Computed values

With PBEsol+SOC, we obtain for Zr substituting for Ru in RuAl2 (I4/mmm) (1 in 9) (remark: doubtful: the moment doesn't fit the electron count, so bands are partly filled on this k-mesh) a net spin magnetization integrated over the cell of 0.740 Bohr magnetons, a highest spin magnetic moment among all atomic sites of 0.250 Bohr magnetons and a maximum magnitude of the site-projected orbital moment of 0.008 Bohr magnetons.
With DFT (PBEsol), we obtain for RuPtNi2 (I-4m2) a lowest optical phonon frequency at Γ (imaginary shown as negative) of 170.1 1/cm.
Calculations on the (10-10) surface plane of Ti2InN MAX phase (7.9 Å film) with HSE06 hybrid DFT yield an electronic density of states near the Fermi level (within about 0.2 eV) of 0.552 states/eV per atom.
Calculations on a neutral molybdenum-site vacancy (VMo) (site 2 of 2) in Hf1 Mo2 N3 (P6322, no. 182) (36-atom cell, from the pure elements) with r2SCAN+D3(BJ) yield a formation enthalpy of 0.63 eV.